Simulation summary

1. BaPb2(AsO4)2 (R-3m, rhombohedral): hybrid DFT (HSE06) computed smallest direct gap 4.74 eV
2. Nb2O2Cl3F (C2, monoclinic): hybrid DFT (HSE06) computed smallest direct gap 1.82 eV